Q: What does PBEsol give for Nb1 O9 V1 W1 (P3m1) (remark: doubtful)?
A: The volume is 14 Å³ per atom.